DFT results

Compound	Space group	System	Method	Remark	Result
PtSSe	Cm, no. 8	two-dimensional crystal, 2L	HSE06+D3	-	calculated energy band gap 1.3 eV
La3YO6	R-3, no. 148	substitutional phosphorus on the oxygen site (site 1 of 2), 1 in every 24 substituted	MS0	doubtful: it includes the strain energy of another functional's geometry	ΔE_sub 7.1 eV
Sr2AuZn3	Fmmm, no. 69	substitutional gallium on the zinc site (site 2 of 2), 1 in every 18 substituted	PBEsol	-	mean density of states in a window of roughly ±0.4 eV centred on E_F 0.602 states/eV per atom
Ir5CoAl4	P4/mmm	-	r2SCAN	-	formation enthalpy -0.8 eV per atom